monoclinic ordered Sc0.875Ga0.125N in C2/m, #12, neutral gallium on the scandium site (site 2 of 4), 32-atom cell, from the pure elements by HSE06 hybrid DFT (remark: doubtful: it includes the strain energy of another functional's geometry) -> energy of formation 4.34 eV
Ba2SiSSe3 in P21/m, neutral Ba vacancy (11-fold site), 28-atom cell, from the pure elements by PET-OMat-S (machine-learned potential) -> energy of formation 6.23 eV